DFT results

At the a learned potential, on slabs that it relaxed and DFT didn't level, zinc ruthenium oxide (ZnRuO4) [Cmmm] shows a mean surface energy of the equilibrium shape, from slabs that a learned potential relaxed and DFT didn't of 0.89 J/m², a share of the equilibrium shape on its main form of face, from slabs that a learned potential relaxed and DFT didn't of 37.7 %, a flatness of the equilibrium shape, from slabs that a learned potential relaxed and DFT didn't of 1.2, an elongation of the equilibrium shape, from slabs that a learned potential relaxed and DFT didn't of 1.2 and a sphericity of the equilibrium shape, from slabs that a learned potential relaxed and DFT didn't of 0.94.
At the a learned potential, on slabs that it relaxed and DFT didn't level, Pm4HgSe3 [I4/mmm] (face: (0 0 1)) shows a mean surface energy of the equilibrium shape, from slabs that a learned potential relaxed and DFT didn't of 0.86 J/m², a share of the equilibrium shape on its main form of face, from slabs that a learned potential relaxed and DFT didn't of 63 %, a flatness of the equilibrium shape, from slabs that a learned potential relaxed and DFT didn't of 1, an elongation of the equilibrium shape, from slabs that a learned potential relaxed and DFT didn't of 1, a sphericity of the equilibrium shape, from slabs that a learned potential relaxed and DFT didn't of 0.82 and a share of the equilibrium shape on {001}, from slabs that a learned potential relaxed and DFT didn't of 31 %.
According to a learned potential, on slabs that it relaxed and DFT didn't, Cu2CaBa2Tl2O8 [I4/mmm] has a mean surface energy of the equilibrium shape, from slabs that a learned potential relaxed and DFT didn't of 0.963 J/m², a share of the equilibrium shape on its main form of face, from slabs that a learned potential relaxed and DFT didn't of 46 %, a flatness of the equilibrium shape, from slabs that a learned potential relaxed and DFT didn't of 1, an elongation of the equilibrium shape, from slabs that a learned potential relaxed and DFT didn't of 1.06 and a sphericity of the equilibrium shape, from slabs that a learned potential relaxed and DFT didn't of 0.95.
According to a learned potential, on slabs that it relaxed and DFT didn't, strontium iron oxide (Sr3Fe2O7) [I4/mmm] has a mean surface energy of the equilibrium shape, from slabs that a learned potential relaxed and DFT didn't of 0.943 J/m², a share of the equilibrium shape on its main form of face, from slabs that a learned potential relaxed and DFT didn't of 41 %, a flatness of the equilibrium shape, from slabs that a learned potential relaxed and DFT didn't of 1.32, an elongation of the equilibrium shape, from slabs that a learned potential relaxed and DFT didn't of 1 and a sphericity of the equilibrium shape, from slabs that a learned potential relaxed and DFT didn't of 0.86.
According to a learned potential, on slabs that it relaxed and DFT didn't, Sc7As2Te2 [Imm2] has a mean surface energy of the equilibrium shape, from slabs that a learned potential relaxed and DFT didn't of 1.16 J/m², a share of the equilibrium shape on its main form of face, from slabs that a learned potential relaxed and DFT didn't of 14 %, a flatness of the equilibrium shape, from slabs that a learned potential relaxed and DFT didn't of 1.124, an elongation of the equilibrium shape, from slabs that a learned potential relaxed and DFT didn't of 1.09 and a sphericity of the equilibrium shape, from slabs that a learned potential relaxed and DFT didn't of 0.97.
According to a learned potential, on slabs that it relaxed and DFT didn't, nickel manganese oxide (Ni2Mn3O8) [P63mc] has a mean surface energy of the equilibrium shape, from slabs that a learned potential relaxed and DFT didn't of 1.01 J/m², a share of the equilibrium shape on its main form of face, from slabs that a learned potential relaxed and DFT didn't of 64 %, a flatness of the equilibrium shape, from slabs that a learned potential relaxed and DFT didn't of 1, an elongation of the equilibrium shape, from slabs that a learned potential relaxed and DFT didn't of 1.08 and a sphericity of the equilibrium shape, from slabs that a learned potential relaxed and DFT didn't of 0.86.
According to a learned potential, on slabs that it relaxed and DFT didn't, Al3Se2S2 [C2/m] has a mean surface energy of the equilibrium shape, from slabs that a learned potential relaxed and DFT didn't of 0.218 J/m², a share of the equilibrium shape on its main form of face, from slabs that a learned potential relaxed and DFT didn't of 34 %, a flatness of the equilibrium shape, from slabs that a learned potential relaxed and DFT didn't of 1.26, an elongation of the equilibrium shape, from slabs that a learned potential relaxed and DFT didn't of 1.46 and a sphericity of the equilibrium shape, from slabs that a learned potential relaxed and DFT didn't of 0.86.
According to a learned potential, on slabs that it relaxed and DFT didn't, zirconium tin nitride (Zr5Sn3N) [P63/mcm] has a mean surface energy of the equilibrium shape, from slabs that a learned potential relaxed and DFT didn't of 1.79 J/m², a share of the equilibrium shape on its main form of face, from slabs that a learned potential relaxed and DFT didn't of 39.3 %, a flatness of the equilibrium shape, from slabs that a learned potential relaxed and DFT didn't of 1.04, an elongation of the equilibrium shape, from slabs that a learned potential relaxed and DFT didn't of 1 and a sphericity of the equilibrium shape, from slabs that a learned potential relaxed and DFT didn't of 0.97.
According to a learned potential, on slabs that it relaxed and DFT didn't, titanium silicide (Ti5Si3) [P63/mcm] has a mean surface energy of the equilibrium shape, from slabs that a learned potential relaxed and DFT didn't of 2.47 J/m², a share of the equilibrium shape on its main form of face, from slabs that a learned potential relaxed and DFT didn't of 30 %, a flatness of the equilibrium shape, from slabs that a learned potential relaxed and DFT didn't of 1.15, an elongation of the equilibrium shape, from slabs that a learned potential relaxed and DFT didn't of 1 and a sphericity of the equilibrium shape, from slabs that a learned potential relaxed and DFT didn't of 0.97.
According to a learned potential, on slabs that it relaxed and DFT didn't, GeSi2O6 [C2/c] (face: (1 1 0)) has a mean surface energy of the equilibrium shape, from slabs that a learned potential relaxed and DFT didn't of 1.21 J/m², a share of the equilibrium shape on its main form of face, from slabs that a learned potential relaxed and DFT didn't of 59 %, a flatness of the equilibrium shape, from slabs that a learned potential relaxed and DFT didn't of 1.011, an elongation of the equilibrium shape, from slabs that a learned potential relaxed and DFT didn't of 1.01, a sphericity of the equilibrium shape, from slabs that a learned potential relaxed and DFT didn't of 0.84 and a share of the equilibrium shape on {110}, from slabs that a learned potential relaxed and DFT didn't of 59 %.
At the a learned potential, on slabs that it relaxed and DFT didn't level, Tl5Cu14Se10 [C2/m] shows a mean surface energy of the equilibrium shape, from slabs that a learned potential relaxed and DFT didn't of 0.45 J/m², a share of the equilibrium shape on its main form of face, from slabs that a learned potential relaxed and DFT didn't of 23 %, a flatness of the equilibrium shape, from slabs that a learned potential relaxed and DFT didn't of 1.626, an elongation of the equilibrium shape, from slabs that a learned potential relaxed and DFT didn't of 1.02 and a sphericity of the equilibrium shape, from slabs that a learned potential relaxed and DFT didn't of 0.90.
According to a learned potential, on slabs that it relaxed and DFT didn't, Au2Sn3 [P63/mmc] has a mean surface energy of the equilibrium shape, from slabs that a learned potential relaxed and DFT didn't of 0.791 J/m², a share of the equilibrium shape on its main form of face, from slabs that a learned potential relaxed and DFT didn't of 21 %, a flatness of the equilibrium shape, from slabs that a learned potential relaxed and DFT didn't of 1, an elongation of the equilibrium shape, from slabs that a learned potential relaxed and DFT didn't of 1.13 and a sphericity of the equilibrium shape, from slabs that a learned potential relaxed and DFT didn't of 0.98.